Simulation summary

With HSE, we obtain for F on N's site next to Li on Ga's site in wurtzite GaN (P63mc) (charge +1, spin 1/2, about Cs symmetry, nucleus: Ga with 4 N at 1.93 to 1.94 Å, 1.94 Å from the atom with the most spin) (remark: the isotropic part lacks core polarization) an isotropic hf interaction constant a of ⁶⁹Ga of -106 MHz and a ⁶⁹Ga anisotropic hyperfine parameter b (A∥ = a + 2b) of 1.34 MHz.
Calculations on F on O's site next to Ti on Ga's site in beta-Ga2O3 (C2/m) (charge +1, spin 1/2, on the O site with 3 Ga at a mean 1.91 Å and the Ga site with 6 O at a mean 2.00 Å, about C1 symmetry, nucleus: Ga with 5 O at 1.91 to 2.00 Å, 3.25 Å from the atom with the most spin) with PBEsol on HSE06 geometries (remark: the isotropic part lacks core polarization) yield an isotropic hf interaction constant a of ⁶⁹Ga of 152 MHz and a ⁶⁹Ga anisotropic hyperfine parameter b (A∥ = a + 2b) of 1.07 MHz.
With DD-PBE0 on HSE06 geometries, we obtain for F on O's site next to Ga on Al's site in θ-Al2O3 (C2/m) (charge 0, spin 1/2, on the Al site with 4 O at a mean 1.77 Å and the O site with 3 Al at a mean 1.83 Å, about Cs symmetry, nucleus: Ga with 3 O at 1.87 to 1.89 Å, part of the defect and with the most spin) (remark: this charge is never the stable one; the isotropic part lacks core polarization) an isotropic hf interaction constant a of ⁶⁹Ga of 5446 MHz and a ⁶⁹Ga anisotropic hyperfine parameter b (A∥ = a + 2b) of 71.2 MHz.